{"compound": "α-cristobalite SiO2(101) with 4.9 single silanols per nm²", "system": "band of the rock of CH3 bonded to N (the 3rd highest in wavenumber of 4 such; one mode per cell) at the reacting site after the step O-H* + SiMe2(NMe2)2 → O-SiMe2(NMe2)* + HNMe2, 1.6 nm² cell", "method": "rev-vdW-DF2", "remark": "such values missed their lab check in r2SCAN+rVV10; the product may have lower forms", "harmonic wavenumber [cm-1]": 1083}
{"compound": "Si(001)-2×1 with all other surface sites capped by H", "system": "band of the symmetric stretch of H bonded to B and Si (mixed with the antisymmetric stretch of H bonded to B and Si; one mode per cell) at the reacting site after the step B2H6(g) → BH3* + BH3(g) (at the two atoms of one dimer (bare Si and bare Ge)), simulation cell of 2.4 nm²", "method": "PBEsol", "remark": "the product may have lower forms", "harmonic wavenumber [cm-1]": 1631}